Simulation summary

[optB88-vdW//rev-vdW-DF2] CH3C(CH2)(CH3)N* → CH3C(CH2)CH3* + N* elementary reaction on Si-terminated Mo3Si ((110) facet) with an N precoverage of 14.8 per nm², A = 1.35 nm² (remark: not checked against measurements; the surface itself rearranges; the layer rearranges into a lower form than its reference; the layer has a lower arrangement that the search missed; may include a further rebuilding of the surface): reaction energy (each species adsorbed separately) = 1.52 eV
[rev-vdW-DF2] CH3C(O)CHCCH2* dissociation into CH3C(O)CHCCH* + H* on ScSi(010) (Sc/Si termination, c < a < b setting) (remark: not checked against measurements): reaction energy (each species adsorbed separately) = -0.01 eV
[RPBE//rev-vdW-DF2] Pt(CH2CHCH)* → Pt* + CH2CHCH* on the Pt(111) surface (remark: this method puts whole depositions too far uphill): reaction energy (each species adsorbed separately) = 0.26 eV
[rev-vdW-DF2] the reaction Me-amd* → CH3NC(CH3)NCH2* + H* on Ru(10-15) precovered with 17.7 Si per nm², 1.35 nm² cell, Me-amd: N,N'-dimethylacetamidinate (remark: not checked against measurements; the surface itself rearranges; the layer rearranges into a lower form than its reference; an adsorbed state may be short-lived; the layer is metastable): reaction energy (each species adsorbed separately) = -0.35 eV
[rev-vdW-DF2 on r2SCAN+rVV10 geometries] amorphous SrTiO3, reaction Ti-O + H2 → Ti-H + H-O of one molecule with one Ti-O bond, at one 1.99 Å bond picked as typical, with the attacked Ti bonded to 5 O, and the leaving O to 2 Ti and 2 Sr at angles of 86°, 97° and 101° to the bond (remark: the same calculation in r2SCAN+rVV10 missed its lab check on reaction energies; a learned potential made the glass; other bonds change too; the search is unsure in glasses with a metal; reducing the cations instead may be far more favourable): reaction energy (from the free gas and the empty glass, negative if favourable) = 1.31 eV
[optB88-vdW//rev-vdW-DF2] *CH3CH2I → *CH3CHI + *H on CO*-precovered Ir(111), 7.8 CO* nm⁻², A = 1.03 nm² (remark: not checked against measurements; the layer rearranges into a higher form than its reference, and a lower one may exist; an adsorbed state may be short-lived): reaction energy (each species adsorbed separately) = 0.57 eV
[optB88-vdW//rev-vdW-DF2] surface decomposition of HCO* to CH* + O* on the Al termination of NiAl(100) (remark: not checked against measurements): reaction energy (each species adsorbed separately) = -1.11 eV
[r2SCAN+rVV10//rev-vdW-DF2] H transfer from Mo(acac)2* to the Mo(111) surface to give Mo(CH3C(O)CHC(CH2)O)(acac)* + H*, acac: acetylacetonate (remark: this method puts whole depositions too far uphill): reaction energy (each species adsorbed separately) = -0.41 eV
[r2SCAN+rVV10] otherwise unpassivated GaAs(110) surface, reaction Ga(C2H5)2* → GaC2H5* + H* + C2H4(g) (β-hydride elimination; the group's β H atom goes to a surface Ga atom that is three or more bonds from its site) at two bonded surface atoms (Ga-H and As-Ga(C2H5)2), surface supercell of 1.35 nm² (remark: not checked against measurements): reaction energy (to the separated products) = 1.45 eV, reaction energy (to the adsorbed products, before desorption) = 0.81 eV, desorption energy of the gaseous product = 0.64 eV
[RPBE//rev-vdW-DF2] CH3CHCHCH2(a) → CH2CHCHCH2(a) + H(a) on the Rh(100) facet (remark: not checked against measurements): reaction energy (each species adsorbed separately) = -0.22 eV
[optB88-vdW//rev-vdW-DF2] reaction dmap* → CH3CHCH2N(CH3)CH3* + O* on Al-terminated Ni2Al3(10-11), dmap: 1-dimethylamino-2-propoxide (remark: not checked against measurements): reaction energy (each species adsorbed separately) = -1.67 eV
[RPBE//r2SCAN+rVV10] Si0.5Ge0.5(100)-(2×1), with one H on each dimer atom, etch step (*GeH)(*Si)2SiH + Cl2(g) → (*Si)2SiHCl + *GeHCl (Cl2 breaking the Si-Ge dimer bond), at the Si that starts bonded to H at 1.49, Si at 2.35, Si at 2.36 and Ge at 2.46 Å, whose 2.46 Å bond breaks, 1.22 nm² cell (remark: not checked against measurements; one random arrangement of the alloy; the molecule's second half may instead land elsewhere or escape): reaction energy (from the separated reactants to the product) = -2.37 eV
[r2SCAN+rVV10] a-Zn2SiO4, reaction Si-O + NH3 → Si-NH2 + H-O of one molecule with one Si-O bond, one representative site: d(Si–O) = 1.61 Å, attacked Si neighbors 4 O, leaving O neighbors 1 Si + 2 Zn, ∠Si–O–X = 108°, 143° from this bond (remark: this method missed its lab check on reaction energies; a learned potential made the glass; other bonds change too; the search is unsure in glasses with a metal; the attacked bond doesn't fully break): reaction energy (from the free gas and the empty glass, negative if favourable) = 1.25 eV
[rev-vdW-DF2] SiH2F2(ads) → SiHF2(ads) + H(ads) on clean Si-terminated ZrSi2(021), axes c < a < b (remark: not checked against measurements): reaction energy (each species adsorbed separately) = -1.12 eV
[RPBE//rev-vdW-DF2] elementary step Al(CH3)BrCl* → Al(CH3)Cl* + Br* on D0₂₃-type ZrAl3(110) with Al termination (remark: this method puts whole depositions too far uphill): reaction energy (each species adsorbed separately) = -0.13 eV
[RPBE//rev-vdW-DF2] reaction HCl* → Cl* + H* on Ni-terminated δ-Ni2Si(100) (axes b < a < c) precovered with 3.8 SiCl per nm², A = 1.05 nm² (remark: not checked against measurements): reaction energy (each species adsorbed separately) = -0.58 eV
[HSE06-D3(BJ)//r2SCAN+rVV10] hydrogen-terminated germanium (110) with one Ge-H bond per top-layer atom, etch step (*Ge)(*GeH)GeCl2 → the surface without it + GeCl2(g) (GeCl2 leaving; once the site has reacted with 1 HCl), in-plane cell area of 1.36 nm² (remark: r2SCAN+rVV10 missed its lab check on desorption): reaction energy (to the separated products) = 1.14 eV, desorption energy of the gaseous product = 0.68 eV
[r2SCAN+rVV10] hydroxylated α-Al2O3(0001), with 15.3 bridging OH per nm², reaction O-H* + O-AlEt2* → (O)2AlEt* + C2H6 (later ligand exchange; following O-H* + AlEt3 → O-AlEt2* + C2H6; the grafted Al is bonded to one O and one OH of the surface), 1.37 nm² cell (remark: not checked against measurements): reaction energy (to the separated products, at the best site found) = -1.68 eV
[optB88-vdW//rev-vdW-DF2] CH3O* → HCHO* + H* on η2-CuAl(001) (Al/Cu-terminated, axis convention b < c < a) (remark: not checked against measurements): reaction energy (each species adsorbed separately) = 0.26 eV
[PBE0-D3(BJ) on r2SCAN+rVV10 geometries] a-SiC:H with 42 at.% H (modeled as Si40C44H60), reaction Si-Si + H2S → Si-SH + H-Si of one molecule with one Si-Si bond, single representative site, bond length 2.31 Å, nearest neighbors 1 H, 2 C and 1 Si for the attacked Si and 2 C and 2 Si for the leaving Si, whose other bonds lie at 103°, 113° and 114° to the breaking bond (remark: the same calculation in r2SCAN+rVV10 missed its lab check on reaction energies; the glass is a bond-switching model): reaction energy (from the free gas and the empty glass, negative if favourable) = 0.85 eV
[RPBE//rev-vdW-DF2] loss of one H atom from adsorbed CH3CH(CH2)NCHCNC(CH3)CH3 to the Co/Si-terminated CoSi2(110) surface, leaving CH3CH(CH)NCHCNC(CH3)CH3* and H* (remark: not checked against measurements): reaction energy (each species adsorbed separately) = 0.17 eV
[r2SCAN+rVV10] non-crystalline Si3N4 with areal densities of 4.3 fluorine atoms/nm² and 4.3 NH groups/nm², etch step (*N)3SiF + H(g) → (*N)2SiHF + *N• (H• breaking the Si-N back bond, from the Si side), r(Si–F) 1.58 Å, r(Si–N) 1.73, 1.77 and 1.80 Å in the initial state, scission of the 1.80 Å bond, 1.16 nm² cell (remark: not checked against measurements; its edge-sharing tetrahedra may be unusually reactive; one patch of a glass that a learned potential made; one site of one small amorphous model; the surface is metastable, as it has a lower form): reaction energy (from the separated reactants to the product) = -0.61 eV
[PBE0-D3(BJ) on r2SCAN+rVV10 geometries] a-Y2O3, reaction Y-O + HCl → Y-Cl + H-O of one molecule with one Y-O bond, lowest among the bonds of this kind examined (remark: the same calculation in r2SCAN+rVV10 missed its lab check on reaction energies; a learned potential made the glass; the search is unsure in glasses with a metal; the attacked bond doesn't fully break; includes a lasting rearrangement of the glass; includes a settling of the glass itself): reaction energy (from the free gas and the empty glass, negative if favourable) = -2.43 eV
[ωB97M-V//r2SCAN+rVV10] otherwise unpassivated InSb(110) surface, reaction C2H5* + H* → C2H6(g) (recombinative desorption) at two top atoms that face each other across a trough (In-C2H5 and Sb-H), surface supercell of 1.80 nm² (remark: not checked against measurements): reaction energy (to the separated products) = -1.00 eV, reaction energy (to the adsorbed products, before desorption) = -1.31 eV, desorption energy of the gaseous product = 0.31 eV
[rev-vdW-DF2 on r2SCAN+rVV10 geometries] a-Ta3N5, reaction Ta-N + HBr → Ta-Br + H-N of one molecule with one Ta-N bond, one site selected for a low-lying product, d(Ta–N) = 1.94 Å, ∠Ta–N–Ta = 100° and 102° involving this bond, attacked Ta with 5 N neighbors, leaving N with 3 Ta (remark: the same calculation in r2SCAN+rVV10 missed its lab check on reaction energies; a learned potential made the glass; other bonds change too; the search is unsure in glasses with a metal; the molecule falls apart with no barrier; the attacked bond doesn't fully break): reaction energy (from the free gas and the empty glass, negative if favourable) = -0.65 eV
[r2SCAN+rVV10//rev-vdW-DF2] COOH* dissociation into CO* and OH* on the Si/Ti-terminated Ti5Si3(0001) surface (remark: not checked against measurements; run without spin, with rev-vdW-DF2's change with spin added; the program warned about an electronic state): reaction energy (each species adsorbed separately) = -2.36 eV
[HSE06-D3(BJ)//r2SCAN+rVV10] OH-terminated amorphous SiO2 (4.1 OH/nm²), reaction O-H* + O-WCl5* → (O)2WCl4* + HCl (later ligand exchange; following O-H* + WCl6 → O-WCl5* + HCl; the grafted W is bonded to one O of the surface), surface supercell of 1.45 nm² (remark: not checked against measurements; may be largely strain; one patch of a glass that a learned potential made): reaction energy (to the separated products) = 0.83 eV, reaction energy (to the adsorbed products, before desorption) = 0.53 eV, desorption energy of the gaseous product = 0.29 eV
[optB88-vdW//rev-vdW-DF2] reaction AlCpCl2* → AlCpCl* + Cl* on Al/Cu-terminated θ-CuAl2(101) (remark: this method puts whole depositions too far uphill): reaction energy (each species adsorbed separately) = 0.07 eV
[optB88-vdW//rev-vdW-DF2] reaction HfCpCl3* → HfCl3* + (Cp)* on Hf/N-terminated HfN(100) (remark: this method puts whole depositions too far uphill): reaction energy (each species adsorbed separately) = 0.39 eV
[rev-vdW-DF2] loss of one H atom from adsorbed CH2C(CH)CH2 to the Al/Ru-terminated RuAl(110) surface, leaving CH2C(CH)CH* and H* (remark: not checked against measurements): reaction energy (each species adsorbed separately) = 0.08 eV
[rev-vdW-DF2] fluorine transfer from adsorbed CH3F to the Si-terminated HfSi(210) surface (b < c < a setting) to form adsorbed CH3 (remark: not checked against measurements): reaction energy (each species adsorbed separately) = -1.78 eV
[RPBE//rev-vdW-DF2] SiH3CH3* → SiH2CH3* + H* step on Co/Si-terminated CoSi(100) carrying 2.6 preadsorbed acetylacetonate (acac) ligands per nm², 1.56 nm² cell, acac: acetylacetonate (remark: not checked against measurements): reaction energy (each species adsorbed separately) = 0.70 eV